Relaxed structures from a DFT study of interstitial Zr at the 30° Shockley partial in Si (Fd-3m)

They can include metastable forms and reference structures, such as a clean host or a free molecule. Learned potentials proposed many of the starting structures, and made any amorphous part.

The defect in the perfect supercell (Si576Zr, charge -1, net moment 1 μB), relaxed in r2SCAN:
577
Lattice="20.0042 -18.8602 0 20.0042 18.8602 0 0 0 15.3993" pbc="T T T"
Si 20.007 -16.502 0.001
Si 22.228 -15.716 0.001
Si 15.559 -13.36 0
Si 22.228 -13.358 0.001
Si 17.782 -12.574 0
Si 24.451 -12.572 0.002
Si 11.114 -10.216 0
Si 17.781 -10.217 0
Si 24.437 -10.214 0.007
Si 13.336 -9.431 0
Si 20.003 -9.43 0
Si 26.653 -9.417 0.024
Si 13.336 -7.073 0
Si 20.003 -7.073 0
Si 26.66 -7.062 0.008
Si 8.891 -6.287 0.001
Si 15.559 -6.288 0
Si 22.225 -6.285 0
Si 28.875 -6.272 0.016
Si 8.892 -3.93 0.001
Si 15.559 -3.931 0
Si 22.225 -3.928 0
Si 28.881 -3.92 0.007
Si 35.573 -3.93 0.004
Si 4.446 -3.144 0.001
Si 11.114 -3.145 0.001
Si 17.782 -3.146 0.001
Si 24.447 -3.142 0
Si 31.099 -3.128 0.024
Si 4.446 -0.787 0.001
Si 11.115 -0.788 0.001
Si 17.782 -0.789 0.001
Si 24.447 -0.784 0
Si 31.112 -0.774 0.006
Si 37.79 -0.785 0
Si 0.003 0.002 0.001
Si 6.668 -0.002 0.001
Si 13.338 -0.003 0.001
Si 20.003 0 0
Si 26.67 0.002 -0.001
Si 33.34 -0.001 0.001
Si 6.669 2.354 0.001
Si 13.337 2.353 0
Si 20.003 2.357 0
Si 26.67 2.36 -0.001
Si 33.34 2.357 0
Si 8.891 3.137 0.002
Si 15.562 3.132 0.005
Si 22.225 3.145 0
Si 28.893 3.146 -0.001
Si 35.563 3.143 0
Si 8.895 5.491 0.005
Si 15.563 5.486 -0.001
Si 22.227 5.503 0
Si 28.894 5.503 -0.001
Si 11.118 6.27 -0.001
Si 17.781 6.287 -0.001
Si 24.449 6.289 0
Si 31.117 6.287 0
Si 11.107 8.608 0.049
Si 17.797 8.645 -0.001
Si 24.452 8.647 0.001
Si 20.016 9.431 0.005
Si 26.674 9.432 0.001
Si 13.363 11.806 0.04
Si 20.009 11.788 0
Si 26.673 11.789 0.001
Si 22.229 12.574 0.001
Si 22.229 14.931 0.001
Si 17.787 15.719 0.001
Si 13.426 9.36 0.131
Si 18.893 -15.718 1.925
Si 18.893 -13.361 1.925
Si 25.564 -13.358 1.926
Si 14.447 -12.574 1.925
Si 21.115 -12.574 1.926
Si 14.447 -10.217 1.924
Si 21.108 -10.216 1.927
Si 27.778 -10.214 1.934
Si 10.004 -9.43 1.925
Si 16.669 -9.431 1.924
Si 23.327 -9.428 1.93
Si 29.997 -9.422 1.929
Si 10.004 -7.073 1.925
Si 16.669 -7.074 1.924
Si 23.329 -7.07 1.929
Si 30 -7.068 1.922
Si 12.226 -6.288 1.925
Si 18.891 -6.288 1.925
Si 25.548 -6.282 1.93
Si 32.219 -6.281 1.926
Si 5.559 -3.929 1.926
Si 12.226 -3.931 1.925
Si 18.892 -3.932 1.925
Si 25.554 -3.924 1.928
Si 32.225 -3.925 1.933
Si 7.781 -3.144 1.926
Si 14.448 -3.146 1.926
Si 21.113 -3.143 1.925
Si 27.774 -3.132 1.93
Si 34.451 -3.146 1.924
Si 1.114 -0.785 1.926
Si 7.781 -0.787 1.926
Si 14.448 -0.789 1.926
Si 21.114 -0.786 1.925
Si 27.777 -0.777 1.928
Si 34.451 -0.789 1.925
Si 3.336 0.001 1.926
Si 10.004 -0.003 1.927
Si 16.672 -0.006 1.928
Si 23.336 0.002 1.924
Si 30 0.01 1.929
Si 36.675 -0.001 1.925
Si 16.672 2.349 1.929
Si 3.336 2.358 1.926
Si 10.004 2.353 1.927
Si 23.337 2.359 1.924
Si 30.003 2.365 1.927
Si 36.674 2.356 1.925
Si 5.559 3.144 1.926
Si 12.229 3.134 1.929
Si 18.892 3.143 1.926
Si 25.559 3.147 1.924
Si 32.228 3.144 1.925
Si 12.222 5.488 1.927
Si 18.892 5.502 1.923
Si 25.561 5.504 1.924
Si 32.229 5.501 1.925
Si 7.782 6.288 1.925
Si 14.451 6.254 1.93
Si 21.116 6.289 1.925
Si 27.783 6.29 1.924
Si 21.124 8.646 1.928
Si 27.786 8.646 1.925
Si 16.704 9.438 1.93
Si 23.345 9.432 1.928
Si 16.68 11.795 1.926
Si 23.341 11.789 1.926
Si 18.902 12.574 1.928
Si 25.563 12.574 1.926
Si 18.898 14.931 1.926
Si 21.119 15.717 1.926
Si 14.501 8.608 2.018
Si 15.558 -13.361 3.85
Si 17.781 -12.574 3.85
Si 24.449 -12.572 3.85
Si 11.115 -10.216 3.85
Si 13.337 -9.431 3.85
Si 13.336 -7.074 3.85
Si 26.667 -7.069 3.849
Si 15.558 -6.29 3.85
Si 28.891 -6.284 3.845
Si 15.559 -3.933 3.85
Si 28.89 -3.926 3.849
Si 35.562 -3.929 3.85
Si 24.446 -0.782 3.85
Si 37.787 -0.787 3.85
Si 0.001 -0.001 3.85
Si 20.003 0 3.85
Si 33.338 0 3.849
Si 20.004 2.358 3.85
Si 33.339 2.357 3.85
Si 8.893 3.143 3.85
Si 22.226 3.145 3.849
Si 35.562 3.142 3.85
Si 22.227 5.502 3.849
Si 11.112 6.288 3.847
Si 24.45 6.29 3.85
Si 31.118 6.288 3.85
Si 11.102 8.646 3.848
Si 13.331 11.798 3.847
Si 26.677 11.789 3.85
Si 15.557 12.575 3.846
Si 17.782 15.716 3.849
Si 20.005 -16.503 3.85
Si 22.227 -15.717 3.85
Si 22.227 -13.359 3.85
Si 17.777 -10.217 3.85
Si 24.442 -10.214 3.852
Si 19.996 -9.431 3.851
Si 26.662 -9.427 3.852
Si 19.998 -7.074 3.852
Si 8.894 -6.287 3.85
Si 22.218 -6.286 3.852
Si 8.893 -3.93 3.85
Si 22.222 -3.928 3.851
Si 4.448 -3.143 3.851
Si 11.116 -3.145 3.851
Si 17.782 -3.148 3.851
Si 24.444 -3.139 3.851
Si 31.111 -3.135 3.851
Si 4.448 -0.785 3.85
Si 11.115 -0.789 3.851
Si 17.783 -0.792 3.851
Si 31.113 -0.78 3.851
Si 6.67 0 3.85
Si 13.339 -0.006 3.853
Si 26.668 0.009 3.851
Si 13.338 2.35 3.853
Si 6.67 2.358 3.85
Si 26.669 2.364 3.851
Si 15.562 3.132 3.856
Si 28.891 3.151 3.85
Si 8.89 5.501 3.85
Si 15.563 5.488 3.858
Si 28.893 5.506 3.85
Si 17.783 6.286 3.85
Si 17.797 8.645 3.859
Si 24.456 8.647 3.851
Si 13.319 9.442 3.874
Si 20.017 9.432 3.856
Si 26.677 9.432 3.851
Si 20.012 11.79 3.852
Si 22.233 12.574 3.853
Si 22.231 14.932 3.851
Si 18.892 -15.718 5.775
Si 18.893 -13.36 5.775
Si 25.561 -13.358 5.775
Si 14.447 -12.574 5.775
Si 21.114 -12.574 5.775
Si 14.446 -10.217 5.775
Si 21.107 -10.216 5.774
Si 27.776 -10.212 5.773
Si 10.005 -9.43 5.775
Si 16.667 -9.432 5.775
Si 23.326 -9.429 5.773
Si 29.998 -9.427 5.769
Si 10.004 -7.073 5.775
Si 16.666 -7.075 5.775
Si 23.332 -7.071 5.774
Si 30 -7.068 5.771
Si 12.226 -6.289 5.775
Si 18.887 -6.289 5.775
Si 25.554 -6.284 5.772
Si 32.223 -6.28 5.769
Si 5.561 -3.929 5.775
Si 12.227 -3.932 5.775
Si 18.891 -3.933 5.775
Si 25.556 -3.926 5.773
Si 32.222 -3.923 5.772
Si 7.783 -3.143 5.775
Si 14.45 -3.15 5.775
Si 21.111 -3.143 5.775
Si 27.779 -3.138 5.772
Si 34.448 -3.143 5.774
Si 1.113 -0.786 5.775
Si 7.782 -0.786 5.775
Si 14.45 -0.795 5.775
Si 21.114 -0.785 5.775
Si 27.779 -0.781 5.773
Si 34.45 -0.786 5.774
Si 3.335 0 5.775
Si 10.005 -0.001 5.775
Si 16.673 -0.009 5.776
Si 23.335 0.004 5.774
Si 30 0.01 5.772
Si 36.674 -0.001 5.774
Si 16.674 2.347 5.777
Si 3.336 2.358 5.775
Si 10.003 2.357 5.775
Si 23.336 2.361 5.775
Si 30.002 2.365 5.774
Si 36.674 2.356 5.774
Si 5.558 3.144 5.775
Si 12.226 3.142 5.774
Si 18.894 3.143 5.776
Si 32.227 3.144 5.774
Si 25.558 3.151 5.775
Si 12.22 5.502 5.774
Si 18.894 5.501 5.776
Si 25.56 5.506 5.775
Si 32.229 5.501 5.775
Si 7.778 6.29 5.774
Si 14.444 6.286 5.776
Si 21.117 6.288 5.775
Si 27.783 6.291 5.775
Si 14.445 8.647 5.783
Si 21.127 8.645 5.777
Si 27.787 8.647 5.776
Si 16.671 9.435 5.776
Si 23.348 9.432 5.776
Si 16.668 11.792 5.774
Si 23.347 11.789 5.775
Si 18.894 12.574 5.774
Si 25.568 12.574 5.775
Si 18.894 14.932 5.775
Si 21.117 15.717 5.775
Si 20.005 -16.503 7.7
Si 22.227 -15.717 7.7
Si 15.559 -13.36 7.7
Si 22.227 -13.359 7.7
Si 17.781 -12.574 7.7
Si 24.449 -12.572 7.699
Si 11.115 -10.216 7.701
Si 17.778 -10.217 7.7
Si 24.438 -10.214 7.694
Si 13.336 -9.431 7.701
Si 19.999 -9.431 7.699
Si 26.656 -9.427 7.692
Si 13.336 -7.074 7.701
Si 19.999 -7.074 7.698
Si 26.665 -7.069 7.696
Si 8.894 -6.287 7.7
Si 15.558 -6.29 7.701
Si 22.219 -6.286 7.696
Si 28.888 -6.282 7.695
Si 8.893 -3.93 7.7
Si 15.559 -3.933 7.701
Si 22.223 -3.928 7.698
Si 28.889 -3.923 7.695
Si 35.563 -3.927 7.698
Si 4.448 -3.143 7.699
Si 11.116 -3.146 7.7
Si 17.782 -3.148 7.701
Si 24.445 -3.14 7.696
Si 31.11 -3.13 7.692
Si 4.448 -0.786 7.7
Si 11.115 -0.789 7.699
Si 17.783 -0.792 7.701
Si 24.447 -0.782 7.698
Si 31.112 -0.776 7.694
Si 37.786 -0.787 7.699
Si 0.001 0 7.7
Si 6.67 0 7.7
Si 13.339 -0.007 7.697
Si 20.004 0 7.7
Si 26.668 0.008 7.696
Si 33.338 0 7.698
Si 13.338 2.348 7.696
Si 6.67 2.358 7.7
Si 20.004 2.358 7.701
Si 26.669 2.364 7.698
Si 33.339 2.357 7.699
Si 8.892 3.143 7.7
Si 15.561 3.135 7.698
Si 22.226 3.145 7.7
Si 28.891 3.149 7.699
Si 35.562 3.143 7.699
Si 8.889 5.501 7.698
Si 15.562 5.491 7.696
Si 22.227 5.503 7.701
Si 28.894 5.505 7.7
Si 11.111 6.289 7.701
Si 17.782 6.287 7.701
Si 24.45 6.29 7.701
Si 31.118 6.287 7.7
Si 11.101 8.648 7.691
Si 17.792 8.646 7.696
Si 24.456 8.647 7.701
Si 13.32 9.442 7.691
Si 20.013 9.432 7.698
Si 26.677 9.432 7.7
Si 13.329 11.798 7.692
Si 20.013 11.79 7.696
Si 26.676 11.789 7.701
Si 15.556 12.576 7.701
Si 22.234 12.574 7.697
Si 22.231 14.932 7.699
Si 17.782 15.716 7.699
Si 18.893 -15.717 9.625
Si 18.893 -13.36 9.625
Si 25.564 -13.358 9.623
Si 14.447 -12.574 9.625
Si 21.115 -12.574 9.625
Si 14.447 -10.217 9.626
Si 21.11 -10.216 9.624
Si 27.772 -10.212 9.61
Si 10.004 -9.43 9.626
Si 16.669 -9.432 9.626
Si 23.33 -9.428 9.62
Si 29.985 -9.42 9.6
Si 10.004 -7.073 9.626
Si 16.67 -7.075 9.626
Si 23.329 -7.07 9.619
Si 29.997 -7.066 9.614
Si 12.225 -6.288 9.626
Si 18.892 -6.289 9.625
Si 25.547 -6.282 9.617
Si 32.213 -6.271 9.603
Si 5.558 -3.93 9.625
Si 12.226 -3.931 9.626
Si 18.892 -3.932 9.625
Si 25.555 -3.924 9.619
Si 32.222 -3.92 9.611
Si 7.78 -3.145 9.625
Si 14.448 -3.146 9.625
Si 21.114 -3.143 9.624
Si 27.775 -3.131 9.616
Si 34.45 -3.146 9.623
Si 1.114 -0.785 9.624
Si 7.78 -0.788 9.625
Si 14.448 -0.789 9.624
Si 21.115 -0.786 9.624
Si 27.777 -0.777 9.619
Si 34.451 -0.788 9.623
Si 3.336 0.001 9.625
Si 10.003 -0.004 9.624
Si 16.672 -0.005 9.623
Si 23.337 0.002 9.624
Si 30.001 0.008 9.619
Si 36.674 -0.001 9.624
Si 3.336 2.358 9.624
Si 10.003 2.351 9.623
Si 16.672 2.351 9.624
Si 23.337 2.359 9.625
Si 30.003 2.363 9.623
Si 36.674 2.357 9.624
Si 5.558 3.144 9.624
Si 12.228 3.13 9.619
Si 18.892 3.144 9.625
Si 25.559 3.146 9.625
Si 32.228 3.144 9.624
Si 12.223 5.484 9.62
Si 18.892 5.502 9.627
Si 25.561 5.503 9.625
Si 32.229 5.501 9.625
Si 7.781 6.29 9.624
Si 14.448 6.257 9.627
Si 21.116 6.289 9.625
Si 27.783 6.289 9.625
Si 14.491 8.614 9.559
Si 21.122 8.646 9.624
Si 27.786 8.646 9.626
Si 16.699 9.44 9.627
Si 23.343 9.432 9.623
Si 16.684 11.796 9.62
Si 23.341 11.789 9.625
Si 18.905 12.576 9.619
Si 25.563 12.574 9.625
Si 18.899 14.933 9.623
Si 21.119 15.718 9.624
Si 13.385 9.388 11.43
Si 20.008 -16.5 11.549
Si 22.23 -15.715 11.55
Si 15.559 -13.36 11.55
Si 22.229 -13.358 11.549
Si 24.452 -12.572 11.548
Si 24.441 -10.213 11.544
Si 26.659 -9.418 11.529
Si 26.662 -7.062 11.538
Si 22.225 -6.286 11.549
Si 28.877 -6.273 11.526
Si 22.225 -3.928 11.549
Si 28.882 -3.921 11.538
Si 35.577 -3.924 11.544
Si 4.445 -3.146 11.55
Si 17.782 -3.145 11.549
Si 24.447 -3.141 11.547
Si 31.102 -3.132 11.528
Si 4.445 -0.789 11.55
Si 17.782 -0.789 11.55
Si 24.447 -0.784 11.549
Si 31.112 -0.776 11.543
Si 37.792 -0.781 11.549
Si 0.004 0.004 11.549
Si 6.666 -0.005 11.55
Si 13.338 -0.003 11.549
Si 20.003 0 11.549
Si 26.67 0.002 11.548
Si 33.34 -0.001 11.547
Si 6.666 2.35 11.549
Si 13.337 2.353 11.549
Si 26.67 2.36 11.549
Si 33.34 2.357 11.549
Si 8.887 3.132 11.548
Si 15.562 3.134 11.549
Si 22.226 3.145 11.55
Si 28.893 3.146 11.549
Si 35.563 3.143 11.549
Si 8.89 5.486 11.545
Si 11.113 6.254 11.544
Si 24.449 6.289 11.549
Si 31.117 6.287 11.55
Si 11.061 8.579 11.474
Si 24.452 8.646 11.55
Si 20.014 9.431 11.549
Si 26.674 9.432 11.55
Si 20.008 11.788 11.549
Si 13.377 11.857 11.483
Si 15.586 12.584 11.545
Si 22.228 12.573 11.549
Si 22.228 14.93 11.55
Si 17.791 15.725 11.548
Si 17.782 -12.574 11.55
Si 11.114 -10.216 11.55
Si 17.781 -10.217 11.55
Si 13.336 -9.431 11.55
Si 20.003 -9.43 11.55
Si 13.336 -7.074 11.551
Si 20.003 -7.073 11.55
Si 8.892 -6.287 11.55
Si 15.559 -6.288 11.55
Si 8.892 -3.93 11.55
Si 15.559 -3.931 11.55
Si 11.114 -3.144 11.55
Si 11.115 -0.788 11.55
Si 20.003 2.358 11.55
Si 15.563 5.488 11.554
Si 22.227 5.503 11.55
Si 28.894 5.503 11.55
Si 17.781 6.287 11.553
Si 17.795 8.645 11.554
Si 26.673 11.789 11.55
Si 29.864 -9.469 13.438
Si 32.212 -6.133 13.44
Si 18.896 -15.714 13.475
Si 18.895 -13.358 13.475
Si 25.556 -13.368 13.474
Si 14.447 -12.575 13.475
Si 21.118 -12.572 13.475
Si 14.447 -10.217 13.475
Si 21.116 -10.215 13.475
Si 27.694 -10.247 13.478
Si 10.002 -9.43 13.475
Si 16.669 -9.431 13.475
Si 23.337 -9.426 13.474
Si 10.002 -7.073 13.475
Si 16.67 -7.074 13.475
Si 23.338 -7.069 13.474
Si 29.928 -7.011 13.473
Si 12.225 -6.287 13.475
Si 18.892 -6.287 13.475
Si 25.561 -6.283 13.472
Si 5.558 -3.929 13.475
Si 12.226 -3.93 13.475
Si 18.893 -3.93 13.475
Si 25.557 -3.926 13.473
Si 32.229 -3.829 13.477
Si 7.78 -3.144 13.475
Si 14.448 -3.145 13.475
Si 21.115 -3.143 13.474
Si 27.78 -3.143 13.472
Si 34.481 -3.133 13.473
Si 1.112 -0.787 13.475
Si 7.78 -0.787 13.475
Si 14.448 -0.788 13.475
Si 21.114 -0.785 13.474
Si 27.78 -0.786 13.473
Si 34.46 -0.777 13.474
Si 3.334 -0.003 13.475
Si 10.003 -0.001 13.475
Si 16.671 -0.004 13.475
Si 23.337 0.001 13.474
Si 30.002 0.001 13.474
Si 36.681 0.006 13.474
Si 3.333 2.354 13.475
Si 10.004 2.355 13.475
Si 16.671 2.351 13.476
Si 23.337 2.359 13.474
Si 30.004 2.359 13.474
Si 36.678 2.361 13.474
Si 5.555 3.136 13.475
Si 12.227 3.141 13.475
Si 18.892 3.143 13.475
Si 25.559 3.146 13.474
Si 32.228 3.142 13.474
Si 12.226 5.493 13.471
Si 18.894 5.501 13.475
Si 25.56 5.503 13.474
Si 32.229 5.5 13.474
Si 7.78 6.258 13.475
Si 14.449 6.265 13.477
Si 21.116 6.289 13.475
Si 27.783 6.289 13.474
Si 14.512 8.6 13.5
Si 21.122 8.647 13.476
Si 27.784 8.646 13.475
Si 16.692 9.436 13.478
Si 23.342 9.432 13.475
Zr 12.223 10.217 13.47
Si 16.677 11.789 13.471
Si 23.34 11.789 13.475
Si 18.895 12.572 13.474
Si 25.562 12.574 13.475
Si 18.895 14.93 13.474
Si 21.116 15.716 13.475
Si 15.574 12.573 15.397
